Calculations on TiNiCuIn (F-43m) with LAK yield a volume per atom of 15.1 Å3/atom.

With DFT-HSE06, we obtain for Al2InGa4N7 (R3m, rhombohedral) a calculated band gap of 2.59 eV.

With DFT-HSE06, we obtain for yttrium orthovanadate (P4/nbm, tetragonal) (remark: doubtful: it includes the strain energy of another functional's geometry) a relative total energy (I41/amd phase taken as zero) of 102.6 meV/atom.

Calculations on NbNiB (P-62m) with DFT (LDA) (remark: doubtful: the average over energy may be far from the value at the Fermi level itself, and can even change the other way) yield a N(E) within ~0.2 eV of E_F of 0.458 states/eV per atom.